Simulation summary

| compound | space group | case | theory | result | expt. |
|---|---|---|---|---|---|
| Mg2AgAl | #194 | same cell size and shape as Mg2PdAl | MS-PBEl | N(E) within ~0.2 eV of EF 0.272 states/eV per atom | - |
| Ti3Pt2Ga | #123 | - | HSEsol | N(E) within ~0.2 eV of EF 0.710 states/eV per atom; Voigt–Reuss–Hill shear modulus 82.79 GPa; Young's modulus (Voigt–Reuss–Hill average) 217.4 GPa; elastic constant C11 275.2 GPa; elastic constant C12 175.5 GPa; elastic constant C13 133.7 GPa | - |
| WSi2C3 | #44 | +0.75% strain applied along the [001] axis | WC | N(E) within ~0.2 eV of EF 0.444 states/eV per atom | - |
| hafnia | #137 | at 7.5 gigapascals | N12-SX | calculated Eg^dir 6.735 eV | HfO2 (phase not stated) at ambient pressure: smallest direct gap 5.9 eV |
| PtNiO4 | #10 | - | HSE06+D3(BJ) | lowest zone-center optical phonon frequency (negative if imaginary) 211.3 1/cm | - |
| ScIrGa2 | Cmcm | at 6 GPa | r2SCAN meta-GGA | d_max from Ir to its first coordination shell 2.922 Å; ΔV/V -4.188 % | - |
| fluorite calcium fluoride | - | [110]–[001] shear strain: +3.38% | vdW-DF3-opt1 | E(ε) − E(0) 1.615 meV atom⁻¹; τ_shear 1.155 GPa | - |
| ScSbS2F2 | #31 | - | SCAN+rVV10 | directionally averaged hole effective mass (harmonic mean) 1.210 m_0 | - |